crystal & space group & case & theory & remark & result \\
\hline
gaseous SiCl2(NEtMe) & - & name: dichloro(ethylmethylamido)silicon & ωB97M-V without VV10//ωB97X-D3(BJ) & not checked against measurements & static electronic polarizability (α$_{xx}$ + α$_{yy}$ + α$_{zz}$)/3 15.6 Å3 \\
bare CoSi2(111), ending in a Si-Co-Si trilayer & - & C atom (bonded to H and 2 C; one of 5 alike) of intact adsorbed MgCp2, coverage 0.91 per nm² & r2SCAN ΔSCF on r2SCAN+rVV10 geometries & its lab check passed, but had no case like this; partly dissociated, with a bond stretched by over 18% & C 1s binding energy (referenced to the Fermi level, calibrated to one measured line) 284.10 eV \\
5-atom Ti cluster on the bare α-Al$_2$O$_3$(0001) surface & - & unreacted with the surface & PBEsol & the same calculation in r2SCAN+rVV10 missed its lab check; a much lower form may have been missed & energy of the heaped or upright form less the flat-lying form 0.65 eV \\
gas-phase reaction Ti(NH2)4 → Ti(NH2)3 + NH2 & - & - & a collision-limit estimate on ωB97M-V//PBE0-D3(BJ) & not checked against measurements & upper-limit estimate of log10(k$_∞$ / s⁻¹) at T = 200 °C -19.6; upper-limit estimate of log10(k$_∞$ / s⁻¹) at T = 300 °C -13.0; upper-limit estimate of log10(k$_∞$ / s⁻¹) at T = 400 °C -8.4 \\
freestanding ZrO$_2$ membrane with (010) faces and 8 cation layers, derived from the polar oIII polymorph (Pca2_1) & - & polar axis c, with 2 × (O replaced by 2 F) on each face per 27 Å² cell & HSE06 on r2SCAN+rVV10 geometries & not checked against measurements & surface formation energy (mean of both faces, relative to the crystal and free HF and H2O at 0 K) -1.09 J m⁻²; ΔE vs. bulk m-phase (P21/c) and free HF and H$_2$O at 0 K -165.7 meV per cation; relative energy of the parent bulk polymorph, referenced to bulk monoclinic P21/c 62.7 meV per cation; formation energy of the F-substituted slab from the clean slab and HF with loss of H$_2$O, per O replaced by 2 F (negative if favourable) -2.375 eV; absolute difference in E$_{vac}$ between the top and bottom surfaces 0.00 eV; change in ionization potential relative to the bare film (from the bulk VBM, averaged over both surfaces) 0.30 eV \\
Si$_2$ON$_2$ & Cmc2$_1$, orthorhombic & interstitial W, in the growth that favours it most, with chemical potentials relative to the elements of 0 eV for W & r2SCAN with HSE06 band edges & a lower state may be missing; an unsure finite-size correction; not checked against measurements & formation energy in the +4 charge state with the Fermi level at the valence band maximum 0.48 eV; formation energy in the +3 charge state with the Fermi level at the valence band maximum 0.16 eV; formation energy in the +2 charge state with the Fermi level at the valence band maximum 1.62 eV; formation energy in the -3 charge state with the Fermi level at the valence band maximum 23.04 eV; formation energy in the -4 charge state with the Fermi level at the valence band maximum 29.70 eV \\
rhombohedral LaAlO3 & R-3c & interstitial Pt & r2SCAN & - & nearest-neighbor Pt-O distance (charge state +3) 1.95 Å; nearest-neighbor Pt-O distance (charge state +2) 2.00 Å; nearest-neighbor Pt-O distance (charge state 0) 1.92 Å \\
RuAl & Pm-3m, cubic & substrate-free layer, 0.63 nm thick, parallel to the (110) plane, 3 atomic layers, with 7.9 F atoms/nm² adsorbed in an ordered layer on the top face, 300 K, current along [001] & PBEsol on rescaled r2SCAN geometries & not checked against measurements & G$_{ball}$/W 8.02 G₀/nm; Sharvin conductance per unit area 0.984 ×10¹⁵ S/m²; conductance per unit cross section relative to bulk in the ballistic limit 0.769; conductivity ratio σ/σ$_{bulk}$ assuming equal, constant relaxation times 0.553; ballistic conductance ratio G/G$_{clean}$ (same crystallographic direction) 0.908 \\
dissociation of MgFCl⁻ into MgCl⁻ and F in the gas phase & - & - & ωB97M-V//ωB97X-D3(BJ) & not checked against measurements & reaction energy for dissociation at 0 K 5.16 eV \\
CH$_3$NH* → CH$_3$* + NH* on Co/Si-terminated CoSi(100) & - & - & rev-vdW-DF2 & not checked against measurements & reaction energy with each species adsorbed separately 0.17 eV \\
F-transfer step from adsorbed RhF$_3$ to the Rh(111) surface, RhF$_3$* → RhF$_2$* + F* & - & - & r2SCAN+rVV10//rev-vdW-DF2 & the same calculation in rev-vdW-DF2 missed its lab check; the saddle is mainly another motion than the bond's breaking; the slab's lower magnetic state isn't used & intrinsic activation energy of the surface step, from the adsorbed reactant 0.47 eV \\
In-doped wurtzite GaN with In on 16.7% of cation sites & - & (0001) film at -3% biaxial strain, one quasi-random Ga40In8N48 cell & r2SCAN & not checked against measurements & electromechanical coupling coefficient k_t² 0.6 % \\
polar orthorhombic HfO$_2$ (space group Pca2₁) & - & (111) film at 0% biaxial strain, single domain, axis 1 the long one and 3 along the polarization as counted from fluorite & LDA & not checked against measurements & elastic modulus C44 97 GPa; elastic modulus C55 103 GPa; elastic modulus C66 145 GPa \\
clean Ru(0001) & - & (1-ethyl-1,4-cyclohexadiene)(ethylbenzene)ruthenium adsorbed on a full inhibitor layer of acetylacetone (enol) (bound by Hacac → C5H7O2* + ½ H2; 2.5 per nm²), less one molecule per cell,, 1.57 nm² cell & transition-state theory on r2SCAN+rVV10 & not checked against measurements; with estimated vibrations & Arrhenius E$_a$ for molecular desorption at 250 °C 1.17 eV; log10 A (s⁻¹), molecular desorption, 250 °C 19.1; log10 of the rate constant for non-dissociative desorption in s⁻¹ at 150 °C 5.1; log10 of the rate constant for non-dissociative desorption in s⁻¹ at 250 °C 7.8; log10 of the rate constant for non-dissociative desorption in s⁻¹ at 350 °C 9.6 \\
isolated neutral Zn–Br diatomic system & - & lowest electronic state found, spin-unrestricted & scalar-relativistic r2SCAN & - & ⟨S²⟩ at 0.25 Å 0.76; ⟨S²⟩ at 0.3 Å 0.75; ⟨S²⟩ at 0.35 Å 0.75; ⟨S²⟩ at 0.4 Å 0.76; ⟨S²⟩ at 0.45 Å 3.76; ⟨S²⟩ at 0.5 Å 0.75 \\
gas-phase ion-pair formation e⁻ + AlMe2(OEt) → AlMe(OEt)⁺ + CH3⁻ + e⁻ & - & - & r2SCAN-D4//ωB97X-D3(BJ) & not checked against measurements & 0 K thermochemical limit for the reaction 9.82 eV \\
AlSb & - & Mg at the Al position & r2SCAN+rVV10 & - & Bader charge on Mg for defect charge state q = -1 1.55 e \\
bare Mo(110) & - & reaction [C4H9S]* + TaCl5 → Cl* + [C4H9S]TaCl4* at a full inhibitor layer of butanethiol (bound by BuSH → C4H9S* + ½ H2; 5.9 per nm²), less one molecule per cell,, 1.54 nm² cell, gas at 10 Pa & transition-state theory on optB88-vdW//r2SCAN+rVV10 & not checked against measurements; from a constrained structure, not a true saddle; its electronic state is in doubt; other bonds change too; the adsorbed precursor is ionized, so this holds only at about one per cell; the separated products may be too high; the top may be a constrained point on the way into the layer; with estimated vibrations & log10 of the net rate per site in s⁻¹ at 250 °C, for this reaction in the absence of competing ones -7.4; log10 of the net rate per site in s⁻¹ at 400 °C, for this reaction in the absence of competing ones -5.9; log10 of the net rate per site in s⁻¹ at 550 °C, for this reaction in the absence of competing ones -4.9 \\
CH$_3$O adsorbate layer on the Si termination of TiSi(210) (axis convention b < c < a) & - & 0.97 nm² cell & rev-vdW-DF2 & - & WF at 4.1 per nm² 3.78 eV; mean Bader charge per adsorbate at 4.1 per nm² -0.52 e; WF at 6.2 per nm² 3.24 eV; mean Bader charge per adsorbate at 6.2 per nm² -0.69 e; WF at 8.2 per nm² 2.77 eV; mean Bader charge per adsorbate at 8.2 per nm² -0.74 e \\
Nb- and N-doped o-HfO$_2$ (Pca2₁), Nb on 3.12% of cation sites and N on 1.56% of anion sites & - & stress-free, one quasi-random Hf31NbO63N cell, uniform polarization reversal with the polar and spacer layers swapping roles & PBEsol & the same calculation in r2SCAN+rVV10 missed its lab check; another path to the same state is lower; real films switch at far lower fields & intrinsic coercive field from the maximum slope of the switching path, forward 15.8 MV/cm; intrinsic coercive field from the maximum slope of the switching path, backward 16.0 MV/cm \\
gas-phase reaction Rh(MeCp)(cod) + NH3 → Rh(NH2)(cod) + MeCpH & - & cod: 1,5-cyclooctadiene & transition-state theory on CCSD(T)//PBE0-D3(BJ) & not checked against measurements; the saddle lies below the separated products; the barrier from the reactants' complex may be much higher & log10 of the reaction frequency per molecule (s⁻¹) in 100 Pa of co-reactant at 200 °C -15.4; log10 of the reaction frequency per molecule (s⁻¹) in 100 Pa of co-reactant at 300 °C -12.3; log10 of the reaction frequency per molecule (s⁻¹) in 100 Pa of co-reactant at 400 °C -10.2 \\
reaction CH$_3$COOH + Ta(O)(OH)$_2$(OTa(O)(OH)$_2$) → Ta(O)(OH)$_2$(OC(O)(CH$_3$)) + Ta(O)(OH)$_3$ in aqueous solution & - & undissociated molecules at 1 mol/L in pure water, no explicit solvent & DLPNO-CCSD(T)/CBS//B3LYP-D4 plus ωB97M-V/SMD solvation & checked against only a few measurements & Gibbs free energy of reaction at 25 °C 31.2 kJ/mol \\
non-polar orthorhombic (Pbcn) HfO$_2$ with Sn on 3.12% of the cation sites and uncompensated vacancies on 1.56% of the O sites & - & stress-free, one quasi-random Hf31SnO63 cell & LDA & not checked against measurements & relative energy (polar Pca2_1 phase = 0) 121.4 meV per formula unit \\
freestanding Hf$_{0.5}$Zr$_{0.5}$O$_2$ membrane with (111) faces and 5 cation layers, derived from the polar oIII polymorph (Pca2_1) & - & polar axis c, Hf and Zr in alternate planes, with 1 × (O added as a peroxide) on each face per 45 Å² cell & LDA on r2SCAN+rVV10 geometries & not checked against measurements; includes the effect of the field from its faces' net charge & surface excess energy per unit area relative to the parent crystal and gaseous O$_2$ at 0 K, averaged over both sides 1.509 J m⁻²; energy above the monoclinic bulk (space group P21/c), with O$_2$ referenced to the free molecule at 0 K 470.9 meV per cation; adsorption energy per O atom as peroxide, relative to the bare film and O$_2$ (negative if favorable) -0.229 eV \\